DFT results

According to DD-PBE0 on r²SCAN geometries, Tl dissolved interstitially in low-k organosilicate glass (SiCOH) with two CH3 groups for every three Si (q = 0, ensemble mean over amorphous models, lowest-energy site in each) (remark: not checked against measurements; the glass is a bond-switching model) has a solution energy relative to a free Tl atom of 0.01 eV.
At the HSE06 on r²SCAN geometries level, a Ga atom (bonded to 4 O; 3.78 Å from the defect) at interstitial H (charge -1; as a hydroxyl; nearest metals Ga at 2.5 Å, Ga at 2.5 Å, Zn at 2.9 Å, Ga at 3.0 Å and Ga at 3.2 Å) in non-crystalline Ga-Zn oxide of metal composition Ga:Zn = 2:1 (remark: such values missed their lab check; a learned potential made the glass; metals trap two of the electrons, and in HSE06 such forms are almost never as stable as charge +1; includes a lasting rearrangement of the glass) shows a ⁷¹Ga quadrupole coupling C_Q (eQV_zz/h) of 25.4 MHz.